When the gas-phase reaction Hf(NiPr2)(OMe)3 → HfH(OMe)3 + iPrN=CMe2 is calculated with transition-state theory on ωB97M-V//PBE0-D3(BJ) (remark: not checked against measurements; the saddle lies below the separated products), the log10(k∞/s⁻¹) at 200 °C is -5.4, the log10(k∞/s⁻¹) at 300 °C is -2.2 and the log10(k∞/s⁻¹) at 400 °C is 0.1. We ran r2SCAN on diffusion of interstitial H in zinc-blende InP (F4̄3m, No. 216) (path: the lowest for long-range travel, charge +1) (remark: this method missed its lab check) and found that its activation energy for migration under hydrostatic strain, volume change -1.5% is 0.854 eV, its activation energy for migration under hydrostatic strain, volume change +1.5% is 0.973 eV, its lowest migration barrier over all orientations under +2% biaxial strain in the (001) plane is 0.951 eV, its activation energy for migration in the most favorable orientation, uniaxially stressed along [110] to -1% strain is 0.846 eV and its activation energy for migration in the most favorable orientation, uniaxially stressed along [110] to +1% strain is 0.931 eV. When gaseous Mo(NtBu)Me2⁻ (anion of: (tert-butylimido)dimethylmolybdenum) is calculated with ωB97M-V//ωB97X-D3(BJ) (remark: a ground state's spin is unsure), the ground state multiplicity M is 2. When butanoic acid adsorbed on bare copper(111) (in-plane cell area 0.88 nm²) is calculated with RPBE//r2SCAN+rVV10 (remark: not checked against measurements), the molecular ΔE_ads (negative for binding) is 0.27 eV. When the gas-phase reaction TaH5 + H2O → TaH4(OH) + H2 is calculated with transition-state theory on PBE0-D3(BJ) (remark: not checked against measurements; the reactants first form a complex; the barrier from the reactants' complex may be much higher; at the collision or kT/h limit), the log10 of the effective first-order rate constant in s⁻¹ for 100 Pa of coreactant at 200 °C is 7.0 and the log10 of the effective first-order rate constant in s⁻¹ for 100 Pa of coreactant at 300 °C is 6.9. When gaseous AlMe2(OSiH3) (name: dimethyl(siloxo)aluminium) is calculated with ωB97M-V//ωB97X-D3(BJ), the energy of the optimised cation relative to the vertically ionised molecule is -0.69 eV. We ran DD-RSH-CAM on a Mn atom occupying a W lattice site in 2H-WSe₂ (remark: less sure for a partly filled d or f shell; this method missed its lab check) and found that its ε(-/0) − Ev is 0.61 eV and its Ec − ε(-/0) is 0.90 eV. When a recoil event initiated on the carbon sublattice of C (Fd3̄m, No. 227) (PKA coordinated by 4 C, 184-atom supercell, 0 K, recoil direction [-1 -0.48 0.9], 16° from the direction to a bonded neighbor, impact parameter 0.4 Å with the C atom 1.5 Å ahead, single trajectory, PKA energy 56.3 eV) is calculated with r2SCAN molecular dynamics, the potential energy increase ΔU with respect to the ideal lattice after 2.25 fs is 16.74 eV, the potential energy increase ΔU with respect to the ideal lattice after 3.45 fs is 28.05 eV, the potential energy increase ΔU with respect to the ideal lattice after 4.99 fs is 16.22 eV, the potential energy increase ΔU with respect to the ideal lattice after 7.17 fs is 21.63 eV, the potential energy increase ΔU with respect to the ideal lattice after 10.65 fs is 30.79 eV and the potential energy increase ΔU with respect to the ideal lattice after 16.53 fs is 40.99 eV. When an O vacancy occupied by two H in amorphous In-Ga-Zn oxide with In:Ga:Zn = 2:1:3 is calculated with HSE06 (remark: a learned potential made the glass; not checked against measurements; the RPA puts such levels lower in energy), the site-to-site standard deviation of the +2/0 thermodynamic transition level is 0.18 eV and the spread (1σ) of the +2/0 defect transition level over sites, once any downhill hop has occurred in each charge state is 0.20 eV. When the reaction Si-O + HF → Si-F + H-O of one molecule with one Si-O bond in amorphous SiO₂ structure of typical density obtained via bond-switching moves (for one 1.64 Å Si–O bond selected for low product energy, attacked Si coordinated by 4 O, leaving O by 2 Si, Si–O–Si angle 143°) is calculated with transition-state theory on r2SCAN+rVV10 (remark: not checked against measurements; the glass is a bond-switching model; no tunnelling or back reaction), the lg A at 25 °C (prefactor A in s⁻¹, incl. ZPVE contribution) is 12.8, the log10 of the reaction rate constant k in s⁻¹ at 400 °C, starting from the molecular precursor state beside the bond is 4.9, the reaction rate per bond at 400 °C in equilibrium with a gas reservoir at 1 bar (log10 of the value in s⁻¹) is 1.2, the lg A at 400 °C (prefactor A in s⁻¹, incl. ZPVE contribution) is 11.9, the log10 of the reaction rate constant k in s⁻¹ at 900 °C, starting from the molecular precursor state beside the bond is 7.6 and the reaction rate per bond at 900 °C in equilibrium with a gas reservoir at 1 bar (log10 of the value in s⁻¹) is 3.0. We ran rev-vdW-DF2 on r2SCAN+rVV10 geometries on Li adatom on a free-standing 1H-MoTe₂ monolayer containing a single top-layer Te vacancy (remark: the same calculation in r2SCAN+rVV10 missed its lab check) and found that its depth of the deepest binding site below the free-atom energy (positive if bound) is 2.39 eV, its saddle-point energy for permeation relative to the free atom is 0.13 eV, its relative energy of the deepest site (zero: adatom on pristine sheet) is -1.06 eV and its saddle-point energy for permeation through the sheet, relative to an adatom on the pristine sheet is 1.46 eV. When polar orthorhombic HfO₂ with Ti substituting for 6.25% of the cations (at zero stress, single quasirandom Hf₃₀Ti₂O₆₄ supercell without domain walls, tensor axes: 1 long axis, 3 along P (P = 0 in fluorite)) is calculated with r2SCAN (remark: not checked against measurements), the stiffness tensor element c44 is 93 GPa, the stiffness tensor element c55 is 82 GPa and the stiffness tensor element c66 is 131 GPa. When an In atom (neighbours O at 2.15, 2.18, 2.19, 2.23, 2.23 and 2.32 Å; nearest metal Zn at 3.15 Å; 3.06 Å from the defect) at interstitial H (charge 0; as H on metal; nearest metals Zn at 2.0 Å, In at 2.2 Å, Zn at 2.6 Å, In at 2.8 Å and In at 3.1 Å) in amorphous In-Ga-Zn oxide (In:Ga:Zn = 4:1:1) is calculated with HSE06 on r2SCAN geometries (remark: a learned potential made the glass; the structure isn't a minimum in HSE06; this method's Ga and In couplings were 30 to 70% too small in two measured radicals; the isotropic part lacks core polarization; this form is never the stable one in HSE06), the Fermi contact term for ¹¹⁵In is -31.7 MHz, the smallest-magnitude eigenvalue of the In-115 hyperfine matrix is -30.8 MHz, the ¹¹⁵In A-tensor principal value (middle by absolute value) is -31.7 MHz and the principal value of A(¹¹⁵In) with the largest magnitude is -32.4 MHz. When the band of the Ge-O stretch of OH bonded to Ge (2 modes per cell) at the reacting site before the step O-H* + Hf(NMe2)4 → O-Hf(NMe2)3* + HNMe2 on Ge(100)-(2×1), with one OH and one H on each dimer, and every OH on the same side of the row (1.3 nm² cell) is calculated with rev-vdW-DF2, the intensity-weighted band centre (harmonic) is 612 cm-1. We ran RPBE on r2SCAN geometries on Co dissolved in MoC (molybdenum carbide) (P6̄m2, No. 187) (rich conditions defined by equilibrium with the elemental solids or by vacancy formation energies falling to zero, other intermetallic or compound phases disregarded) (remark: the same calculation in r2SCAN missed its lab check) and found that its equilibrium activation energy Q for diffusion via Mo vacancies in the Mo-rich limit, measured from its lowest-energy site is 8.07 eV, its activation energy for C-vacancy-mediated diffusion at equilibrium under Mo-rich conditions, referenced to the most stable site is 5.18 eV, its activation energy for Mo-vacancy-mediated diffusion at equilibrium under C-rich conditions, referenced to the most stable site is 7.70 eV and its equilibrium activation energy Q for diffusion via C vacancies in the C-rich limit, measured from its lowest-energy site is 6.29 eV. We ran PBE0-D3(BJ)//ωB97X-D3(BJ) on the gas-phase dissociative ionization e⁻ + Mo(MeCp)(CO)2(NO) → Mo(CO)2(NO)⁺ + MeCp + 2 e⁻ (remark: not checked against measurements) and found that its thermochemical onset at 0 K is 11.70 eV. We ran ωB97M-V//r2SCAN+rVV10 on H2O adsorbed on a full inhibitor layer of hexafluoroacetylacetone (enol) (bound by Hhfac + NH2* → C5HO2F6* + NH3; 1.7 per nm²) on NH₂/NH-terminated amorphous Si₃N₄ (4.3 NH₂/nm², 4.3 NH/nm²) (in-plane cell area 1.16 nm²) (remark: r2SCAN+rVV10 missed its lab check on layers' densities and losses; one patch of a glass that a learned potential made; the slab has a lower form) and found that its molecular ΔE_ads (negative for binding) is -0.32 eV. We ran r2SCAN on the recoil ejection of Al from the surface of bare α-Al2O3(0001) (kick along the outward normal to the Al atom, which has 6 Al-O bonds to the surface and lies 1.01 Å below the highest atom, 1.37 nm² cell at 0 K) (remark: not checked against measurements) and found that its vertical dissociation energy for removing a neutral aluminum atom at fixed geometry is 16.85 eV. When the wet-etch step in which aqueous HF₂⁻ breaks the Si-O bond of SiH₂(OSiH₃)-OSiH₃ (a cluster representing HSQ) (3 extra explicit H2O, [etchant] = 1 M, associative pathway) is calculated with ωB97M-V/SMD//B3LYP-D4 (remark: this method missed its lab check), the gas-phase electronic contribution to ΔG‡ at 25 °C is -53.8 kJ/mol, the solvation part of ΔG_act (continuum model, T = 25 °C) is 35.1 kJ/mol, the zero-point energy contribution to the Gibbs free energy of activation at 25 °C is 9.7 kJ/mol, the thermal enthalpy component of the free energy barrier at 25 °C is 1.5 kJ/mol and the −TΔS contribution to ΔG‡ at 25 °C is 51.3 kJ/mol. When an adlayer of cod on Al-terminated θ-CuAl2(001) (1.46 nm² cell, cod: 1,5-cyclooctadiene) is calculated with r2SCAN+rVV10//rev-vdW-DF2 (remark: not checked against measurements; the surface itself rearranges; a forced packing, past saturation), the E_ads per adsorbate at 4.1 nm⁻² (average, negative = bound) is -0.45 eV and the E_ads per adsorbate at 4.8 nm⁻² (average, negative = bound) is 0.66 eV. When interstitial Cr in 4H-SiC (P63mc) (in the growth that favours it most, with chemical potentials relative to the elements of -0.01 eV for Cr) is calculated with r2SCAN with HSE06 band edges (remark: a lower state may be missing; an unsure finite-size correction; not checked against measurements), the formation energy at the VBM for charge state +3 is 2.17 eV. When La3Al (Pm-3m) is calculated with RPBE + Boltzmann transport with electron-phonon scattering (remark: the same calculation in r2SCAN missed its lab check; the lattice has imaginary phonons at 295 K in one or more functionals; the mean free path is too short for Boltzmann transport to be reliable), the phonon-limited electrical resistivity at 295 K is 123 uOhm cm and the λ_mfp at 295 K, from ρλ/ρe-ph is 0.972 nm. When polar o-HfO₂ with 6.25% of the cations replaced by Gd and 1.56% of the O sites left vacant as compensation (biaxially strained (-1%) (001) film, one Hf₃₀Gd₂O₆₃ special quasi-random supercell, monodomain state, direction 1 the long axis and direction 3 the polar axis, with P measured from fluorite) is calculated with LDA (remark: not checked against measurements), the stiffness tensor element c44 is 91 GPa, the stiffness tensor element c55 is 93 GPa and the stiffness tensor element c66 is 133 GPa. When SiH2(NMe2)2 adsorbed on a free monolayer of MoS2 (coverage 0.72 per nm², intact) is calculated with RPBE-D3//r2SCAN+rVV10 (remark: not checked against measurements), the adsorption energy, negative when adsorption is favourable is -0.53 eV.